DFT results

Compound & Space group & Case & Method & Remark & Result \\
\hline
the gas-phase dissociative ionization e⁻ + RhH(CO) → Rh(CO) + H⁺ + 2 e⁻ & - & - & PBE0-D3(BJ)//ωB97X-D3(BJ) & not checked against measurements & 0 K thermochemical threshold energy 16.34 eV \\
AlH$_3$F(ads) → AlH$_3$(ads) + F(ads) on RhAl(110) with mixed Al/Rh termination & - & - & harmonic transition-state theory on optB88-vdW//rev-vdW-DF2 & the same calculation in rev-vdW-DF2 missed its lab check on barriers & lg(k$_{fwd}$/s⁻¹) at 200 °C 0.5; lg(k$_{fwd}$/s⁻¹) at 300 °C 2.8; lg(k$_{fwd}$/s⁻¹) at 400 °C 4.4; base-10 logarithm of the per-site reverse rate constant in s⁻¹ at 300 °C and unit coverages 9.8 \\
gas-phase fragmentation of the NiHI⁻ anion to NiH⁻ and atomic iodine & - & - & ωB97M-V//ωB97X-D3(BJ) & not checked against measurements; a ground state's spin is unsure & dissociation energy (T = 0 K) 4.50 eV \\
first transition state in the aqueous cleavage of the Ge-O bond of Ge(OH)3-OSi(OH)3 (a cluster model of SiGe's oxide) by F⁻ & - & 3 further explicit waters, etchant at 1 mol/L, associative path; at this point: Ge-F forms & B3LYP-D4/C-PCM & - & Ge–O(leaving group) distance 1.770 angstrom; imaginary frequency magnitude 114 cm⁻¹; germanium–fluorine separation along the forming bond 2.453 angstrom; attack angle relative to the bond to the leaving group 83 degrees \\
an As dangling bond (backed by two Ga) with added H near the interface of Al2O3 on As-terminated GaAs(001) & - & 0.7 Å into the GaAs from interface 1, the upper As-terminated (001) face of GaAs against Al2O3 & r2SCAN meta-GGA & one site in one model; a lower structure may be missing; not checked against measurements & binding energy of H relative to a free H atom (positive if bound), charge state 0 before and after binding 2.88 eV; H BE w.r.t. isolated atom (Fermi level at GaAs VB maximum, positive = bound) 2.14 eV; H binding energy E$_b$ (free-atom reference, positive if bound, E$_F$ at GaAs midgap) 2.57 eV; energy cost of removing the bound H as a free atom with E$_F$ at the conduction band edge of GaAs 2.48 eV \\
the third transition state in the aqueous cleavage of the Si-N bond of Si(NH2)-NH at a corner of the cage Si4(NH)6, whose other corners bear H (a cluster model of silicon nitride) by F⁻ & - & 3 further explicit waters, etchant at 1 mol/L, associative path; at this point: Si-N breaks & B3LYP-D4/C-PCM & - & Si–N(leaving group) distance 2.499 angstrom; imaginary frequency magnitude 144 cm⁻¹ \\
gas-phase dissociative electron attachment e⁻ + GeH3(SMe) → GeH3 + SMe⁻ & - & - & B2GP-PLYP-D3(BJ)//ωB97X-D3(BJ) & not checked against measurements & 0 K thermochemical threshold energy 1.42 eV \\
tetragonal-phase (P4mm) BaTiO$_3$(001) with RuO$_2$-terminated SrRuO$_3$(001) top and bottom contacts shorted together & - & 13 cation planes thick, ending in BaO, cubic perovskite SrRuO3 strained to fit the film, abrupt single-domain model, planes counted from the interface that the polarization points away from & r2SCAN+rVV10 & not checked against measurements & electronic density of states D(E$_F$) in cation layer 7 2.6e-06 per eV per cation; electronic density of states D(E$_F$) in cation layer 8 0.00015 per eV per cation; electronic density of states D(E$_F$) in cation layer 9 2.1e-05 per eV per cation; electronic density of states D(E$_F$) in cation layer 10 0.0028 per eV per cation; electronic density of states D(E$_F$) in cation layer 11 0.00088 per eV per cation; electronic density of states D(E$_F$) in cation layer 12 0.045 per eV per cation \\
a-HfO$_2$ (6.7 OH/nm²) & - & bis(ethylcyclopentadienyl)ruthenium adsorbed on a full inhibitor layer of butanethiol (bound by BuSH + OH* → C4H9S* + H2O; 3.3 per nm²), less one molecule per cell,, 1.19 nm² cell, gas at 10 Pa & transition-state theory on rev-vdW-DF2//r2SCAN+rVV10 & not checked against measurements; one patch of a glass that a learned potential made; with estimated vibrations & log10 θ$_{mol}$,eq (fractional, non-reactive) at 250 °C -5.6 \\
cleavage of hydrogen from surface-bound CH$_3$NHCH, with CH$_3$NHC and H both staying adsorbed, on CoSi$_2$(111) terminated by silicon & - & - & optB88-vdW//rev-vdW-DF2 & not checked against measurements & ΔE$_r$ (each adsorbed species calculated separately) 0.10 eV \\
amorphous InGaZnO4 of low density (5.24 g/cm³) & - & O atom (neighbours Ga at 1.84 Å (which has 4 O), Zn at 1.91 Å (4 O), Zn at 1.97 Å (5 O), In at 2.63 Å (4 O); H at 2.05 Å; 2.05 Å from the defect) at an O vacancy holding one H (charge -1; as H on metal; the missing O was bonded to 1 In, 2 Ga and 1 Zn; nearest metals Zn at 1.6 Å, In at 2.0 Å, Ga at 2.3 Å, In at 3.2 Å and Ga at 3.4 Å) & LAK on r2SCAN geometries & such values missed their lab check; a learned potential made the glass; it may ionize in a larger cell; metals trap two of the electrons, and in HSE06 such forms are almost never as stable as charge +1; the sign means little, as η is near 1 & nuclear quadrupole coupling constant C_Q of ¹⁷O 2.84 MHz; quadrupole asymmetry parameter η 0.95 \\
MgO (magnesia) & - & cobalt substitutional on magnesium, charge +1, no free-carrier scattering, 1e20 defects/cm³ & r2SCAN + T-matrix and Boltzmann transport & this method missed its lab check on dopants that give free carriers & κ$_{lat}$ at 300 K with the defects modeled as pure mass disorder 46.5 W/m·K \\
LaScO$_3$ perovskite & - & (001) film at +2% biaxial strain, space group P21/m & DD-PBE0 on r2SCAN+rVV10 geometries & not checked against measurements & calculated electronic band gap 6.0 eV \\
HCOOH on Mo(110) at an initial Cp coverage of 2.3 nm⁻² & - & 1.75 nm² cell & r2SCAN+rVV10//rev-vdW-DF2 & the same calculation in rev-vdW-DF2 missed its lab check on clean surfaces & adsorbate binding energy (negative = attractive) -1.88 eV \\
the aqueous cleavage of the Si-O bond of SiH(OSiH3)2-OSiH3 (a cluster model of hydrogen silsesquioxane) by H3PO4 & - & 3 further explicit waters, etchant at 1 mol/L, associative path & ωB97M-V/C-PCM//B3LYP-D4 & this method missed its lab check & effective activation Gibbs energy at 25 °C (maximum rise above the lowest preceding minimum, reactants included) 80.1 kJ mol⁻¹; common logarithm of the transition-state theory (TST) rate per bond per second in 1 molar etchant at 25 °C -1.2 \\
C (carbon) & Fd$\bar{3}$m, No. 227 & in tension along [100], other stresses relaxed & RPBE & - & true stress at 15% elongation 126.5 GPa; true stress at 17.5% elongation 141.7 GPa; true stress at 20% elongation 154.7 GPa; true stress at 22.5% elongation 165.9 GPa; true stress at 25% elongation 175.4 GPa; true stress at 27.5% elongation 183.1 GPa \\
gaseous NbO(OMe)2 & - & name: dimethoxooxoniobium & ωB97M-V//ωB97X-D3(BJ) & - & E(cation//cation) − E(cation//neutral) -0.35 eV; energy change of the anion on relaxation from the neutral geometry -0.12 eV \\
Cu interstitial in a-TeO$_2$ & - & Fermi level at mid-gap & DD-PBE0 on r2SCAN geometries & not checked against measurements; a learned potential made the glass & ground-state charge state 1 e \\
layer of Ti adatoms on the Si-terminated C49-TiSi$_2$(021) surface (a < c < b setting) & - & 1.36 nm² cell & rev-vdW-DF2 & the surface itself rearranges; lies above a mixture of thinner and denser layers in rev-vdW-DF2 & φ (coverage 7.4 nm⁻²) 3.52 eV; adsorbate Bader charge, averaged over the adlayer, at 7.4 adsorbates/nm² 0.93 e \\
Mg-Ta co-doped m-HfO$_2$ (P21/c), 6.25 cat% Mg and 12.5 cat% Ta & - & stress-free, one quasi-random Hf26Ta4Mg2O64 cell & DFT-LDA & not checked against measurements & pseudocubic short-axis length 5.024 angstrom; b$_{pc}$ (a$_{pc}$ ≤ b$_{pc}$ ≤ c$_{pc}$) 5.117 angstrom; largest of the three pseudocubic cell lengths 5.196 angstrom \\
Si-Br scission by OH⁻ (aq., SiH$_2$(SiH$_3$)-Br cluster for post-halogen-etch Si) & - & 3 further explicit waters, etchant at 1 mol/L, direct path with no adduct & LC-ωPBE-D3(BJ)/SMD//B3LYP-D4 & this method missed its lab check; no saddle was found, so a constrained structure stands in for it & ΔG$_{TS}$ vs. isolated reactants (Si–O formation + Si–Br scission + H transfer, T = 25 °C) 32.5 kJ mol⁻¹ \\
ZrCl$_2$ + OH dissociation channel of the isolated ZrCl$_2$(OH) molecule & - & - & PBE0-D3(BJ)//ωB97X-D3(BJ) & not checked against measurements & D_0 5.54 eV \\
gas-phase reaction tmeda → CH3N(CH3)CH2CH2 + N(CH3)2 & - & tmeda: tetramethylethylenediamine & a collision-limit estimate on r2SCAN-D4//PBE0-D3(BJ) with Lindemann falloff & not checked against measurements & upper-limit log10 k (k in s⁻¹) at 300 °C with 100 Pa of N$_2$ as bath gas -4.2 \\
Cu$_3$Al & Pmmn, No. 59 & Al_Cu-V_Cu pair, with the a axis shorter than b & RPBE & the same calculation in r2SCAN missed its lab check on diffusion in compounds; a lower path may exist & migration energy along the c axis 0.74 eV; Q∥c (formation plus migration), stoichiometric crystal at 300 °C 1.90 eV; migration energy along c, referenced to the lowest-energy metastable state on the migration path 0.67 eV \\
TiSi (titanium monosilicide) & Pnma, No. 62 & cobalt substitutional on silicon & DFT (PBEsol) & it's magnetic in only some functionals & m$_{loc}$(Co defect), sign relative to the total moment of the cell 0.00 Bohr magnetons \\
formation of Al(N(CH$_3$)$_2$)2(SiH$_3$) and HN(CH$_3$)$_2$ from Al(N(CH$_3$)$_2$)3 and SiH$_4$ in the gas phase & - & - & transition-state theory with Eckart tunneling on PBE0-D3(BJ)//ωB97X-D3(BJ) & not checked against measurements & common logarithm of the high-pressure limiting rate coefficient in cm³ molecule⁻¹ s⁻¹ at 100 °C -23.7; common logarithm of the high-pressure limiting rate coefficient in cm³ molecule⁻¹ s⁻¹ at 200 °C -21.4; common logarithm of the high-pressure limiting rate coefficient in cm³ molecule⁻¹ s⁻¹ at 300 °C -19.8; common logarithm of the high-pressure limiting rate coefficient in cm³ molecule⁻¹ s⁻¹ at 400 °C -18.6 \\
a-Ta$_2$O$_5$ (4.7 OH/nm²) & - & reaction O-H* + HfCl4 → O-HfCl3* + HCl at a full inhibitor layer of trimethoxy(propyl)silane (bound by Si(nPr)(OMe)3 + H* → SiC5H13O2* + CH4O; 1.6 per nm²), less one molecule per cell,, 1.27 nm² cell, gas at 10 Pa & transition-state theory on HSE06-D3(BJ)//r2SCAN+rVV10 & not checked against measurements; one patch of a glass that a learned potential made; the slab has a lower form; with estimated vibrations & Arrhenius activation energy of the surface reaction starting from the adsorbed state at 250 °C 0.67 eV; log10 of the rate constant from the adsorbed state in s⁻¹ at 250 °C 6.6; log10 of the probability of reaction per gas-surface collision at 250 °C 0.0 \\
oxygen vacancy near the a-Al$_2$O$_3$/a-InGa$_3$Zn$_2$O$_8$ interface & - & 4.9 Å into the amorphous InGa3Zn2O8 from interface 1, at a site bonded to 1 Ga + 1 In + 1 Zn, Fermi level at the VBM of amorphous InGa3Zn2O8, against O2 molecules & r2SCAN meta-GGA & one site in one model; not checked against measurements & E$_f$ (q = +1) 1.86 eV; E$_f$ (q = 0) 3.68 eV \\
threefold-coordinated Si atom (Si_2O≡Si•) near the interface of Al-doped HfO$_2$/SiO$_2$ on Si(001) & - & 0.5 Å into the Si from interface 1, the upper (001) face of Si against SiO2, total charge 0, reaction: Si• + H2 → Si-H + H & RPBE & one path at one site in one model; the end is hardly a minimum; the same calculation in HSE06 missed its lab check & E$_a$,rev 0.00 eV; reaction energy, ΔE 1.05 eV \\
Cu & Fm-3m & free-standing 0.48 nm diameter [110] nanowire, 4 atoms per repeat, 300 K, current along the wire & r2SCAN meta-GGA & not checked against measurements & ballistic Landauer conductance 3.00 G₀; ballistic conductance normalised to cross-sectional area 1.29 ×10¹⁵ S/m²; (G$_{bal}$/A)/(G$_{bal}$/A)_bulk 1.09; σ/σ$_{bulk}$ (same constant τ) 1.12 \\
scission of SiH$_2$Cl$_2$* into SiHCl$_2$* and H* on Si-terminated MnP-type RhSi(011) (cell axes ordered b < a < c) & - & - & harmonic transition-state theory on RPBE//rev-vdW-DF2 & - & base-10 logarithm of the per-site reverse rate constant in s⁻¹ at 300 °C and unit coverages 3.5; log10 of the reactive sticking coefficient at 300 °C -6.4 \\
an isolated pair of neutral Be and V atoms & - & lowest electronic state found & scalar-relativistic r2SCAN & - & HOMO energy at 0.07 Å -4.21 eV; HOMO energy at 0.1 Å -3.97 eV; HOMO energy at 0.125 Å -3.17 eV; HOMO energy at 0.15 Å -2.70 eV; HOMO energy at 0.2 Å -3.96 eV; HOMO energy at 0.25 Å -4.62 eV \\